[r2SCAN meta-GGA] beta-tungsten diphosphide, substitutional Sr impurity at the W site, 1 out of 12: near-Fermi-level density of states (DOS, window half-width ≈ 0.4 eV) = 0.242 states/eV per atom